formula; system; functional; remark; result
SiMe4 adsorbed on AlN(0001), with NH2 on three in four of the top Al atoms and NH3 on the rest; coverage 1.00 per nm², intact; HSE06-D3//r2SCAN+rVV10; "not checked against measurements; the slab has an unscreened polarization field"; Ead (negative values indicate attraction to the surface) -0.40 eV
HCl on 1 ML Cl-capped Ge(111) (one Cl atop each top Ge); coverage 0.80 per nm², intact; rev-vdW-DF2//r2SCAN+rVV10; not checked against measurements; Ead (negative values indicate attraction to the surface) -0.14 eV
H2S on amorphous Si3N4 (4.3 F and 4.3 NH per nm²); coverage 0.86 per nm², intact; r2SCAN+rVV10; "not checked against measurements; one small patch, and a learned potential made the glass; the surface is metastable, as it has a lower form"; Ead (negative values indicate attraction to the surface) -0.42 eV
HF(ads) on Si0.5Ge0.5(100)-(2×1)-Cl, with two Cl per dimer, one on each atom; coverage 0.82 per nm², intact; rev-vdW-DF2//r2SCAN+rVV10; "not checked against measurements; one random arrangement of the alloy"; Ead (negative values indicate attraction to the surface) -0.32 eV
AlH2I on Al-terminated θ-CuAl2(001); -; rev-vdW-DF2; this method missed its lab check; "adsorption energy, with more negative values meaning stronger binding -1.93 eV; formation energy E_f with respect to solid aluminum and gaseous HI and H2 -1.98 eV"
MoF6 adsorbate on the clean (111) surface of rhodium; coverage 1.01 per nm², intact; vdW-DF2; the same calculation in r2SCAN+rVV10 missed its lab check; Ead (negative values indicate attraction to the surface) -0.55 eV
SiMe3(OMe) adsorbed on bare Cu2O(111); coverage 0.81 per nm², intact; RPBE-D3//r2SCAN+rVV10; not checked against measurements; Ead (negative values indicate attraction to the surface) -1.27 eV
acetic acid adsorbed on aminated monoclinic HfO2(001), with 3.8 bridging NH2 and 3.8 bridging OH per nm²; coverage 0.95 per nm², intact; RPBE-D3//r2SCAN+rVV10; "not checked against measurements; the surface is metastable, as it has a lower form; at best metastable, as a reacted form is lower in r2SCAN+rVV10; a bond of the surface opens"; Ead (negative values indicate attraction to the surface) -0.61 eV
WF6 adsorbed on hydroxylated wurtzite ZnO(0001), with 5.6 bridging OH per nm²; coverage 0.92 per nm², intact; RPBE-D3//r2SCAN+rVV10; "not checked against measurements; the slab has an unscreened polarization field; a bond of the surface opens"; Ead (negative values indicate attraction to the surface) -2.56 eV
SiH4/H-diamond(111) adsorption system (one H per top C atom); coverage 1.14 per nm², intact; ωB97M-V//r2SCAN+rVV10; not checked against measurements; Ead (negative values indicate attraction to the surface) -0.21 eV
amorphous Si2N2O surface (NH2: 1.7 nm⁻², OH: 3.4 nm⁻², NH: 3.4 nm⁻²) with adsorbed Mo(C6H6)2; coverage 0.85 per nm², intact; ωB97M-V//r2SCAN+rVV10; "not checked against measurements; one small patch, and a learned potential made the glass; the surface is metastable, as it has a lower form"; Ead (negative values indicate attraction to the surface) -0.93 eV
CrCp2 adsorbed on bare Cu(111); coverage 1.14 per nm², intact; rev-vdW-DF2; the same calculation in r2SCAN+rVV10 missed its lab check; Ead (negative values indicate attraction to the surface) -0.77 eV
SiBrCl3 adsorbed on the (110) facet of Mo5Si3 with Si as the terminating layer; -; r2SCAN+rVV10//rev-vdW-DF2; the same calculation in rev-vdW-DF2 missed its lab check; "adsorption energy, with more negative values meaning stronger binding -0.47 eV; reaction energy of formation from gaseous HCl, SiH4, HBr and H2 -3.73 eV"
CoCp2 adsorbed on bare α-quartz SiO2(0001), closed by siloxane bridges; coverage 0.70 per nm², intact; rev-vdW-DF2//r2SCAN+rVV10; not checked against measurements; Ead (negative values indicate attraction to the surface) -0.38 eV
HF adsorbed on the hydroxylated (110) surface of rutile SnO2 carrying 4.7 terminal and 4.7 bridging OH per nm²; coverage 0.78 per nm², intact; RPBE-D3//r2SCAN+rVV10; "not checked against measurements; partly dissociated, with a bond stretched by over 18%; depends on the slab's thickness"; Ead (negative values indicate attraction to the surface) -0.50 eV
atomic O adsorbed on GaN(0001), with three F for every four top Ga atoms; coverage 0.95 per nm²; ωB97M-V//r2SCAN+rVV10; "not checked against measurements; the slab has an unscreened polarization field; a bond of the surface opens"; "Ead (negative values indicate attraction to the surface) -2.79 eV; adsorption energy relative to ½ O2 -0.12 eV"